compound	symmetry	theory	remark	result
LaNbO4	P-4m2	GGA-PBEsol	-	ΔEf -2.88 eV atom⁻¹
Cd5HgS6	P3m1	GGA-PBEsol	without LO-TO splitting	highest Γ-point phonon frequency 294 cm^-1